Compound, Method, "Be-L bond length in the reactant (L = leaving ligand, bound through N) [Å]", Total Mayer-Wiberg bond order to the leaving ligand, "Relaxed force constant of the cleaved bond, before cleavage [N/m]", "q_Bader(LG), reactant (LG = leaving group) [e]", non-ZPE-corrected dissociation energy to fragments in their unrelaxed geometries [kJ/mol]
gas-phase reaction Be(NEtMe)2 → Be(NEtMe) + NEtMe, PBE0-D3(BJ), 1.511, 0.51, 427, -0.84, 424